Computed values

HSE06+rVV10 on r²SCAN+rVV10 geometries run on single K adatom on a free-standing pristine GaSe monolayer (remark: the same calculation in r2SCAN+rVV10 missed its lab check) finished: E_ads at the most favorable site, referenced to the isolated atom, positive for binding = 1.03 eV, transition-state energy for penetration relative to the free atom = 1.92 eV